At the HISS level, the (010) surface of suredaite (PbSnS₃) (thickness t = 3.9 Å) shows an electron affinity of 3.50 eV.
At the TM level, the (010) surface of MgCdSeTe [Cc] (13.2 Å film) shows an electron affinity of 3.75 eV.
At the r2SCAN level, the (10-10) surface of alpha-UO3 [P-3m1] (13.0 Å film) shows an electron affinity of 5.74 eV.
At the PBEsol level, the (010) surface of In₂Al₂AsSb₃ [P1] (thickness t = 11.0 Å) shows an electron affinity of 4.24 eV.
According to HISS+SOC, the (100) surface of KAuCl₂ [C2/m] (thickness t = 12.2 Å) has an electron affinity of 2.02 eV.
At the vdW-DF3-opt2 level, the (010) surface of Sr₂N₂Cl [C2/c] (thickness t = 8.1 Å) shows an electron affinity of 2.13 eV.
According to LDA, the (11-20) surface of Ca2Zn2SiGe [P-6m2] (8.4 Å film) has an electron affinity of 3.59 eV.
At the PBEsol level, the (010) surface of CdZn4Se3Te2 [Imm2] (8.4 Å film) shows an electron affinity of 3.90 eV.